{"compound": "Bi2Sb2Se3", "space_group": "R-3m, rhombohedral", "method": "r²SCAN+D4", "ρ [g cm⁻³]": 6.93, "decomposition energy (negative if stable) [meV per atom]": 12, "D(E_F) [per eV per atom]": 0.01}
{"compound": "RuSi (ruthenium silicide)", "space_group": "P6_3/mmc, hexagonal", "method": "r²SCAN+rVV10", "formation enthalpy [eV per atom]": 0.00, "measured": "RuSi (phase not stated): formation enthalpy -67 kJ/mol, or -0.347 eV/atom (298 K)"}
{"compound": "ZrTa2Ge3 (zirconium tantalum germanide)", "space_group": "P-1, triclinic", "system": "no spin", "method": "r2SCAN", "formation enthalpy [eV per atom]": -0.48}
{"compound": "Cu3Cr2F17 (copper chromium fluoride)", "space_group": "P-1, triclinic", "method": "r²SCAN+U+rVV10", "bulk modulus B_0 [GPa]": 30}
{"compound": "Ti4Cr2AlC5 (titanium chromium aluminum carbide)", "space_group": "P6_3/mmc, hexagonal", "method": "PBEsol", "modulus of elasticity in shear [GPa]": 163, "Young's modulus [GPa]": 393}
{"compound": "Pu-Ag-Hg compound Pu5AgHg2", "space_group": "Cmcm, orthorhombic", "method": "r2SCAN", "formation enthalpy [eV per atom]": -0.19}
{"compound": "FeGaAlRhO6", "space_group": "P3m1, trigonal", "method": "r²SCAN+U", "energy gain ΔE of the spin-spiral (SS) state vs. the lowest collinear state [meV per magnetic atom]": 0.0, "angle away from parallel or antiparallel alignment for the spiral's nearest rotating spins [deg]": 0.00, "spin-spiral twist rate q [° per nm]": 0}
{"compound": "CuPtMo2S6 (copper platinum molybdenum sulfide)", "space_group": "P-3m1, trigonal", "method": "r²SCAN+rVV10", "computed E_g [eV]": 0.00}
{"compound": "BaAg2Te2O8", "space_group": "C2", "system": "(100) surface", "method": "r2SCAN", "remark": "perhaps lowered by a distortion", "specific surface energy [J m⁻²]": 0.43}
{"compound": "CrP2N5", "space_group": "P1, triclinic", "method": "r²SCAN+rVV10", "computed minimum vertical gap between the valence and conduction bands [eV]": 1.62}
{"compound": "W-Ni-Ru compound WNiRu", "space_group": "Pnma, orthorhombic", "method": "r2SCAN", "atomic volume [Å^3/atom]": 13.3}
{"compound": "NiB8 (nickel boride)", "space_group": "Imma, orthorhombic", "method": "r2SCAN", "total magnetic moment per atom [μB/atom]": 0.00}